DFT results

orthorhombic Sr3GaAlGe2 (Imm2, #44)
functional: r²SCAN
mean Bader charge (Sr): 1.33 e
mean Bader charge (Ga): -1.04 e
mean Bader charge (Al): 0.83 e
mean Bader charge (Ge): -1.89 e

Ca2B8O15 (P-1)
functional: r²SCAN
mean Bader charge (Ca): 1.68 e
mean Bader charge (B): 2.43 e
mean Bader charge (O): -1.52 e

monoclinic RbUOS2 (P21/m, #11)
functional: r2SCAN+rVV10
mean Bader charge (Rb): 0.85 e
mean Bader charge (U): 2.38 e
mean Bader charge (O): -1.05 e
mean Bader charge (S): -1.09 e

trigonal MnScIrO6 (P-31c, #163)
functional: r2SCAN+U
mean Bader charge (Mn): 2.00 e
mean Bader charge (Sc): 2.08 e
mean Bader charge (Ir): 2.05 e
mean Bader charge (O): -1.02 e

tetragonal Y5Ru4Cu (P4/mmm, #123)
functional: r²SCAN
mean Bader charge (Y): 1.50 e
mean Bader charge (Ru): -1.59 e
mean Bader charge (Cu): -1.17 e

rhombohedral Th3Pd4 (R-3, #148)
functional: r²SCAN
mean Bader charge (Th): 1.67 e
mean Bader charge (Pd): -1.25 e

HfS2 (P21/m)
functional: r²SCAN
mean Bader charge (Hf): 2.24 e
mean Bader charge (S): -1.12 e

NiTe (R3m)
functional: r²SCAN
mean Bader charge (Ni): 0.09 e
mean Bader charge (Te): -0.09 e

tetragonal YCu2F8 (I422, #97)
functional: r²SCAN
mean Bader charge (Y): 2.43 e
mean Bader charge (Cu): 1.51 e
mean Bader charge (F): -0.68 e

tetragonal Zr3TiAu4 (P4mm, #99)
functional: r²SCAN
mean Bader charge (Zr): 1.07 e
mean Bader charge (Ti): 1.02 e
mean Bader charge (Au): -1.06 e

Li4TaO4 (I4/m)
functional: r²SCAN
mean Bader charge (Li): 0.89 e
mean Bader charge (Ta): 2.30 e
mean Bader charge (O): -1.47 e

Pb2RhF7 (P21/c)
functional: r²SCAN
mean Bader charge (Pb): 1.65 e
mean Bader charge (Rh): 1.65 e
mean Bader charge (F): -0.71 e